DFT results

Sr$_{0.5}$Ca$_{1.5}$CuO$_{3}$ in Immm, configurationally random alloy
functional: DFT (r2SCAN)
⟨d$_{NN}$(Sr–O)⟩: 2.54 Å
⟨d$_{NN}$(Ca–O)⟩: 2.47 Å

YV$_{0.75}$Cr$_{0.25}$O$_{3}$ in Pnma, configurationally random alloy
functional: r2SCAN+U
⟨d$_{NN}$(V–O)⟩: 2.02 Å
⟨d$_{NN}$(Cr–O)⟩: 2.00 Å

SnSe$_{0.25}$Te$_{0.75}$ in Pnma, configurationally random alloy
functional: r2SCAN+rVV10
⟨d$_{NN}$(Sn–Se)⟩: 2.78 Å
⟨d$_{NN}$(Sn–Te)⟩: 2.97 Å

Pt$_{0.952}$Nb$_{0.048}$Se$_{2}$ in P$\bar{3}$m1, configurationally random alloy
functional: r2SCAN+rVV10
⟨d$_{NN}$(Pt–Se)⟩: 2.52 Å
⟨d$_{NN}$(Nb–Se)⟩: 2.62 Å